{"compound": "orthorhombic InScTe3", "space_group": "Cmc2_1", "method": "r2SCAN with the gap of HSE06, with independent particles", "highest principal refractive index at 1550 nm": 3.25}
{"compound": "tetragonal GaNaTe2", "space_group": "I-42d", "method": "r2SCAN with the gap of HSE06, with independent particles", "highest principal refractive index at 1550 nm": 2.56}
{"compound": "luzonite-type In0.25Ga0.75N", "method": "r2SCAN with the gap of HSE06, with independent particles", "highest principal refractive index at 1550 nm": 2.36}
{"compound": "chalcopyrite BeSiAs2", "space_group": "I-42d", "method": "r2SCAN+rVV10 with the gap of HSE06, with independent particles", "highest principal refractive index at 1550 nm": 3.09}
{"compound": "orthorhombic HgMg2Te3", "space_group": "Cmc2_1", "method": "r2SCAN with the gap of HSE06, with independent particles", "highest principal refractive index at 1550 nm": 2.60}
{"compound": "tetragonal Sn2BeMgP4", "space_group": "I-4", "method": "r2SCAN with the gap of HSE06, with independent particles", "highest principal refractive index at 1550 nm": 3.03}
{"compound": "monoclinic Be2MgTe3", "space_group": "Cc", "method": "r2SCAN with the gap of HSE06, with independent particles", "highest principal refractive index at 1550 nm": 2.52}
{"compound": "hexagonal BeNaSb", "space_group": "P6_3/mmc", "method": "r2SCAN with the gap of HSE06, with independent particles", "highest principal refractive index at 1550 nm": 3.11}
{"compound": "hexagonal ordered InTe0.75S0.25", "space_group": "P6_3mc", "method": "r2SCAN+rVV10 with the gap of HSE06, with independent particles", "highest principal refractive index at 1550 nm": 3.54}
{"compound": "monoclinic CuBSeS", "space_group": "Cc", "method": "r2SCAN with the gap of HSE06, with independent particles", "highest principal refractive index at 1550 nm": 2.84}
{"compound": "Ag2GaBS4", "space_group": "I-4", "method": "r2SCAN+rVV10 with the gap of HSE06, with independent particles", "highest principal refractive index at 1550 nm": 2.56}
{"compound": "kesterite SnMgCu2Se4", "method": "r2SCAN with the gap of HSE06, with independent particles", "highest principal refractive index at 1550 nm": 3.17}
{"compound": "zincblende ZnTe", "method": "r2SCAN with the gap of HSE06, with independent particles", "highest principal refractive index at 1550 nm": 2.75}